First-principles data

According to MS0, LaPtGe$_{2}$Si in #107 has an average DOS within approximately ±0.2 eV of the Fermi level of 0.256 states/eV per atom.
At the optB86b-vdW level, Ti$_{2}$AlC MAX phase in #194 shows an average DOS within approximately ±0.2 eV of the Fermi level of 0.351 states/eV per atom.
According to LAK, RuPt2Li in P4/mmm has an average DOS within approximately ±0.2 eV of the Fermi level of 0.927 states/eV per atom and a mean Fermi velocity ⟨v$_{F}$⟩ of 3.830 10⁵ m/s.
At the hybrid DFT (HSE06) level, Ta$_{2}$Li in #11 shows an average DOS within approximately ±0.2 eV of the Fermi level of 0.816 states/eV per atom.
According to DFT (LDA), Au$_{2}$TiAl in #225 has an average DOS within approximately ±0.2 eV of the Fermi level of 0.592 states/eV per atom and a mean Fermi velocity ⟨v$_{F}$⟩ of 4.248 10⁵ m/s.
At the r2SCAN+rVV10 level, Ti$_{2}$Nb$_{2}$CN$_{3}$ in #99 shows an average DOS within approximately ±0.2 eV of the Fermi level of 0.401 states/eV per atom.
According to hybrid DFT (HSE06), YZrCu$_{2}$In$_{2}$ in #187 has an average DOS within approximately ±0.2 eV of the Fermi level of 0.659 states/eV per atom, a Hill shear modulus of 40.87 GPa, a VRH-averaged elastic modulus E of 105.6 GPa, an elastic tensor component C$_{11}$ of 147.6 GPa, an elastic tensor component C$_{12}$ of 60.45 GPa and an elastic tensor component C$_{13}$ of 64.15 GPa.
According to vdW-DF3-opt1, O3-LiMoO$_{2}$ (pressurized to 6 GPa) has an average DOS within approximately ±0.2 eV of the Fermi level of 0.237 states/eV per atom and a mean Fermi velocity ⟨v$_{F}$⟩ of 6.663 10⁵ m/s.
At the DFT (r2SCAN) level, Ba$_{2}$Au in #164 shows an average DOS within approximately ±0.2 eV of the Fermi level of 0.827 states/eV per atom and a mean Fermi velocity ⟨v$_{F}$⟩ of 4.299 10⁵ m/s.
According to DFT (PBEsol), MgYAg$_{2}$ in #225 has an average DOS within approximately ±0.2 eV of the Fermi level of 0.747 states/eV per atom, a mean Fermi velocity ⟨v$_{F}$⟩ of 4.979 10⁵ m/s, a direction-averaged ω$_{p}$ of 5.328 eV and a directionally averaged resistivity–mean free path product of 10.60 10⁻¹⁶ Ω m².
According to hybrid DFT (HSE06), D019 WCo$_{3}$ (-3% strain along the [0001] axis, no transverse cell relaxation) has an average DOS within approximately ±0.2 eV of the Fermi level of 0.251 states/eV per atom, a DOS spin polarization near E$_{F}$ of -7.55 % and a highest spin magnetic moment among all atomic sites of 1.111 μB.
At the hybrid DFT (HSE06) level, CeCoGe$_{3}$ in #107 shows an average DOS within approximately ±0.2 eV of the Fermi level of 0.411 states/eV per atom.
At the BEEF-vdW level, LaZrCu$_{2}$Ga$_{2}$ in #187 shows an average DOS within approximately ±0.2 eV of the Fermi level of 0.977 states/eV per atom.
At the DFT (PBEsol) level, Fe$_{2}$CuAl$_{3}$ in #123 (-1.5% uniaxial strain parallel to [110]) shows an average DOS within approximately ±0.2 eV of the Fermi level of 0.817 states/eV per atom, a DOS spin polarization near E$_{F}$ of -26.48 %, a highest spin magnetic moment among all atomic sites of 0.226 μB, a strain energy of 2.413 meV/atom and a tension-positive uniaxial stress of -3.857 GPa.
At the DFT (PBEsol) level, Y$_{2}$RuPdZn in #44 (in the unit cell of Y$_{2}$RuNiZn) shows an average DOS within approximately ±0.2 eV of the Fermi level of 0.577 states/eV per atom.
At the DFT (r2SCAN) level, MgTiNi$_{2}$ in #225 shows an average DOS within approximately ±0.2 eV of the Fermi level of 0.757 states/eV per atom, a mean Fermi velocity ⟨v$_{F}$⟩ of 4.041 10⁵ m/s, a direction-averaged ω$_{p}$ of 5.129 eV and a directionally averaged resistivity–mean free path product of 8.104 10⁻¹⁶ Ω m².
According to r2SCAN+rVV10+SOC, CrGa2S4 in P-3m1 (-1.5% biaxial strain in the (0001) plane) has an average DOS within approximately ±0.2 eV of the Fermi level of 0.501 states/eV per atom, a highest spin magnetic moment among all atomic sites of 3.606 μB and a max. abs. orbital moment on a single atom of 0.017 μB.
At the hybrid DFT (HSE06) level, Zr$_{2}$As in #139 (in the unit cell of Ti$_{2}$As) shows an average DOS within approximately ±0.2 eV of the Fermi level of 0.380 states/eV per atom.
At the hybrid DFT (HSE06) level, Hf$_{6}$NiGe$_{2}$ in #189 shows an average DOS within approximately ±0.2 eV of the Fermi level of 0.567 states/eV per atom, a Hill shear modulus of 75.14 GPa, a VRH-averaged elastic modulus E of 190.9 GPa, an elastic tensor component C$_{11}$ of 245.9 GPa, an elastic tensor component C$_{12}$ of 72.36 GPa and an elastic tensor component C$_{13}$ of 113.3 GPa.
According to HLE17, Nb$_{2}$W$_{3}$Mo$_{4}$ in #164 ((0001) biaxial strain, ε = -1%) has an average DOS within approximately ±0.2 eV of the Fermi level of 0.542 states/eV per atom.
According to DFT (PBEsol), Ti$_{2}$PtLiIn$_{2}$ in #187 has an average DOS within approximately ±0.2 eV of the Fermi level of 0.847 states/eV per atom, a Hill shear modulus of 43.38 GPa, a VRH-averaged elastic modulus E of 115.6 GPa, an elastic tensor component C$_{11}$ of 199.5 GPa, an elastic tensor component C$_{12}$ of 108.4 GPa and an elastic tensor component C$_{13}$ of 62.36 GPa.
According to r2SCAN+rVV10, WNi$_{2}$Al$_{3}$ in #123 has an average DOS within approximately ±0.2 eV of the Fermi level of 0.328 states/eV per atom.
At the LAK level, BaPdAlSi2 in I4mm shows an average DOS within approximately ±0.2 eV of the Fermi level of 0.342 states/eV per atom.
According to r2SCAN+D3(BJ)+SOC, V$_{6}$WPt in #139 has an average DOS within approximately ±0.2 eV of the Fermi level of 0.616 states/eV per atom.